Simulation summary

Within HSE06, Na8Se3S [Pm-3m] (remark: doubtful: it includes the strain energy of another functional's geometry) is found to have a formation energy referenced to the Fm-3m phases of Na2Se and Na2S of 3.174 meV/atom.